Simulation summary

crystal & symmetry & case & theory & result \\
\hline
TaPdZn2 & P4/mmm & (110) surface, 10.1 Å film & r2SCAN & density of states within about 0.2 eV of the Fermi level 0.569 states/eV per atom \\
Sr$_2$ZnAsBi & Cmc2$_1$, No. 36 & - & HSE06 & calculated band gap 0.6 eV \\